Computed values

Q: What does r²SCAN give for BaHf4(PO4)6 (R-3)?
A: The elastic constant (C15) is -2.8 GPa.

Task: estimate the r²SCAN result for HfTi2C (R-3m).
Answer: nearest neighbours (Ti–C) 2.13 Å and nearest neighbours (Hf–Hf) 3.07 Å